KY₂CuS₄ (potassium yttrium copper sulfide) (Cmcm), +1% biaxial strain in the (001) plane, other dimensions held
functional: PBEsol
mean electron effective mass: 0.72 m_e

SnGeSb₄Te₈, two-dimensional crystal, +2% uniaxial strain along a shortest lattice vector, other dimensions held
functional: rev-vdW-DF2
mean electron effective mass: 0.10 m_e

rhombohedral perovskite AlBiO₃, +1.2% uniaxial strain along [0001]
functional: GLLB-SC
mean electron effective mass: 0.43 m_e

germanium(IV) nitride (P31c)
functional: LAK
mean electron effective mass: 0.26 m_e

Sr₂TiSnO₆ (strontium titanium tin oxide) (I4/m), -2.4% biaxial strain in the (001) plane
functional: optB88-vdW
mean electron effective mass: 0.53 m_e

SrCaHf2O6 (P4/mmm)
functional: r2SCAN
mean electron effective mass: 0.50 m_e

GeSi4C5 (I-4m2)
functional: GFN1-xTB (tight binding)
mean electron effective mass: 0.42 m_e

LuNiP (lutetium nickel phosphide) (F-43m)
functional: PBEsol
mean electron effective mass: 0.62 m_e

Rb₂Sn₂O₃ (rubidium tin oxide) (R-3m), +1% biaxial strain in the (0001) plane
functional: AM05
remark: doubtful: the differences between the cells may be largely numerical noise or rounding
mean electron effective mass: 0.34 m_e

Pb₃Sn₃WO₁₂ (lead tin tungsten oxide) (R3)
functional: LDA
remark: doubtful
mean electron effective mass: 1.75 m_e

ordered Al₀.₂₅Ga₀.₇₅P (P-43m), -1.2% biaxial strain in the (001) plane
functional: PBEsol
mean electron effective mass: 0.31 m_e

BaAl₂HfO₆ (barium aluminum hafnium oxide) (R32)
functional: r2SCAN+D3(BJ)-ATM
mean electron effective mass: 0.61 m_e

Ba₂ZnS₃ (barium zinc sulfide) (Pnma), -1.5% biaxial strain in the (001) plane
functional: PBE
mean electron effective mass: 0.56 m_e

wurtzite SnC (P63mc), +0.75% biaxial strain in the (0001) plane
functional: PW91
mean electron effective mass: 0.07 m_e

Cs₂PbSnI₆ (cesium lead tin iodide) (P4/m), -3.6% biaxial strain in the (001) plane, other dimensions held
functional: PBEsol
mean electron effective mass: 0.11 m_e

Pb2HfTiO6 (P4mm)
functional: PBEsol
remark: doubtful
mean electron effective mass: 0.80 m_e